Si: silicon with 1 C and 4 O added, structure acd85e
functional: PBEsol
energy from the start: -0.47 eV